Task: estimate the r2SCAN meta-GGA result for anti-rutile Ti$_{2}$N (001) (Ti$_{2}$N termination above Ti$_{2}$N).
Answer: tensile surface stress averaged over directions 0.2 N/m

Task: estimate the r2SCAN meta-GGA result for CoSn-type FeSn (10$\bar{1}$0) (a half-occupied layer of FeSn termination above Sn).
Answer: tensile surface stress averaged over directions 1.5 N/m